DFT results

compound; space group; system; method; remark; WF [eV]; observed
MnP-type palladium monosilicide(010) surface; Pnma, orthorhombic; film thickness 3.5 Å; r2SCAN; -; 4.66; -
Al4 Cu1 Ru1(100) surface; P4/nmm, tetragonal; film thickness 8.3 Å; PBE+rVV10L; -; 4.21; -
NiSnSb2; R3m; (11-20) surface, 8.3 Å film; r2SCAN; -; 4.55; -
NiGe; -; (001) film, about 12 Å thick, with Si for the outermost Ge; r2SCAN; -; 4.34; -
Hf1 Ni1 P1 Zr1(010) surface; P2₁/m, monoclinic; film thickness 5.4 Å; PBEsol; -; 3.64; -
Cd1 Li3(110) surface; Fm-3m, cubic; film thickness 11.6 Å; PBEsol; -; 3.44; -
WC-type vanadium nitride(11-20) surface; P-6m2, hexagonal; film thickness 8.1 Å; PBEsol; -; 4.16; VN (Fm-3m): work function 2.75 eV (thermionic emission)
tantalum nitride(10-10) surface; P-62m, hexagonal; film thickness 15.1 Å; r2SCAN; -; 3.71; TaN (phase not stated): work function 4.3 eV (film, approximate, gate metal)
NbWS4; -; P substituting for S (next to 1 Nb and 2 W) in a sheet, 4.17% P; PBE; doubtful; 5.81; -
Nb1 Si2 Ti1(100) surface; Immm, orthorhombic; film thickness 3.6 Å; PW91; -; 3.31; -
titanium disulfide; P-3m1, trigonal; free-standing 2D crystal, layer count 1; rVV10; doubtful; 5.80; -
t-tellurium(0001) surface; -; film thickness 10.0 Å; PBE; -; 4.48; Te (P3121): work function 4.73 eV (approximate, photoelectric threshold)
Si5CGe4; Imm2; (100) surface, 7.5 Å film; PBEsol; -; 4.76; -
hexagonal close-packed lead(0001) surface; -; film thickness 11.7 Å; PBE; -; 3.81; Pb (Fm-3m): work function 4.14 eV (photoelectric)
WCoAl; P3112; (0001) surface, 6.4 Å film; r2SCAN; -; 4.63; -
Ge2 La1 Ni2(100) surface; I4/mmm, tetragonal; film thickness 8.3 Å; LDA; -; 4.13; -